Simulation summary

According to DD-r²SCAN, a gallium vacancy adjacent to a calcium-on-gallium substitution in beta-Ga$_{2}$O$_{3}$ in C2/m (first Ga site 4-coordinate by O, mean 1.84 Å, second Ga site 4-coordinate by O, mean 1.84 Å, spin-only moments 4 μB (charge +2) and 3 μB (charge +1), charge +1 in a higher-lying local minimum) (remark: it has rearranged away from the named sites; one charge is never the lowest (negative U); the same atoms are lower as another defect; the spin is unsure; the host also self-traps holes; such barriers missed their lab check, and real ones can be far lower) has a ΔE$_{b}$ for h⁺ capture (Marcus), initial charge state +1 of 0.01 eV.
At the PBE0-D3(BJ)//ωB97X-D3(BJ) level, the gas-phase dissociative ionization e⁻ + WF6(thf) → WF6 + THF⁺ + 2 e⁻ (thf: tetrahydrofuran) (remark: not checked against measurements) shows a reaction threshold energy from thermochemistry at 0 K of 9.23 eV.
At the PBEsol level, rutile TiO2 with 3 B for Ti and 1 interstitial B in 12 formula units (lowest arrangement found, stress-free, space group P1, the ideal rutile cell's axes a ≤ b, single domain at 0 K and fixed strain) (remark: the same calculation in r2SCAN+rVV10 missed its lab check; the rutile cell is partly reconstructed; the rutile cell can't hold a distortion that may lower it; the cell is polar, so this may be a frozen ferroelectric's response; undoped rutile TiO2 comes out much too soft) shows a lowest principal static dielectric constant of 37.6, a principal static dielectric constant ε$_{2}$ (ε$_{1}$ ≤ ε$_{2}$ ≤ ε$_{3}$) of 40.1 and a largest principal static dielectric constant of 61.3.
At the rev-vdW-DF2//r²SCAN+rVV10 level, the ligand transfer F* + SiBr4 → Br* + SiFBr3, which hands Br to a top Hf atom (originally bonded to 5 F and 3 O) on fluorinated m-HfO$_{2}$(-111) with 18.3 F/nm² (1.31 nm² surface cell) (remark: r2SCAN+rVV10 missed its lab check on barriers; a higher saddle may lie on the way; a lower path may exist; the product has a lower form; the starting site has a lower form; the surface is metastable, as it has a lower form) shows an overall barrier including desorption (largest rise from any state to a later one) of 1.52 eV.
According to LAK on r²SCAN geometries, a Ga atom (bonded to 4 O; 3.56 Å from the defect) at an O vacancy holding two H (charge 0; as two H on metals; the missing O was bonded to 2 In and 2 Ga; nearest metals Ga at 1.8 Å, In at 2.3 Å, Ga at 2.5 Å, In at 2.6 Å and Ga at 3.5 Å) in amorphous In-Ga-O with In:Ga = 3:1 (remark: such values missed their lab check; a learned potential made the glass) has a NQCC C_Q for Ga-71 of 23.0 MHz.
At the HSE06 level, an O vacancy near the interface of SiO2 on the polar faces of 4H-SiC (model 3) (3.2 Å into the amorphous SiO2 from interface 1, the Si face, (0001), of 4H-SiC against SiO2, at a site bonded to 2 Si) (remark: one site in one model; this method missed its lab check) shows an isotropic hyperfine coupling constant A$_{iso}$ of the 29Si nucleus with the most spin density, charge state +1 of -1037.0 MHz.
At the r²SCAN+rVV10 level, a C atom (in C6H13O3V; bonded to 3 H and C; C-C 1.52 Å; one of 2 alike) of the adsorbed product of the step O-VO(OiPr)2* + H → O-VO(OiPr)(OCMe2)* + H2 (earlier: VO(OiPr)3 binds at O-H and loses OiPr as iPrOH) on hydroxylated α-cristobalite SiO$_{2}$(101) (single silanols, 4.9 OH/nm²) (surface coverage 0.61 nm⁻²) (remark: the product may have lower forms) shows a bond length d(C-H) of 1.09 Å and a height h above the top non-H atom of the adsorbate-free slab of 1.3 Å.
At the HSE06 on r²SCAN geometries level, an In atom (bonded to 6 O; 3.52 Å from the defect) at an O vacancy holding two H (charge 0; as two H on metals; the missing O was bonded to 2 In and 2 Ga; nearest metals Ga at 2.0 Å, Ga at 2.0 Å, In at 2.6 Å, In at 2.6 Å and Ga at 3.5 Å) in amorphous In-Ga-O with In:Ga = 2:1 (remark: such values missed their lab check, which had only other elements; a learned potential made the glass) shows an indium-115 quadrupolar coupling C_Q of -263 MHz.